Computed values

Cr6N2AsP in No. 121
functional: LDA
remark: doubtful: it includes the strain energy of another functional's geometry
alloy formation enthalpy from the I4/mcm parent compounds Cr3NAs and Cr3NP: -6.081 meV per atom